r2SCAN+rVV10 run on a shorted capacitor of polar (Pca21) Hf0.5Zr0.5O2 (001) between RuAl(110) electrodes, 10 cation planes thick, ordered alloy, CsCl-type RuAl strained to fit the film, abrupt single-domain model, polarization counted from cubic fluorite, at the interface that the polarization points toward (remark: not checked against measurements; the film reconstructed here) finished: areal density of contacts from the film's O to the electrode's Al = 5.0 per nm², shortest length of contacts from the film's O to the electrode's Al = 1.83 Å, mean length of contacts from the film's O to the electrode's Al = 1.91 Å, areal density of contacts from the film's O to the electrode's Ru = 7.6 per nm², shortest length of contacts from the film's O to the electrode's Ru = 2.16 Å, mean length of contacts from the film's O to the electrode's Ru = 2.33 Å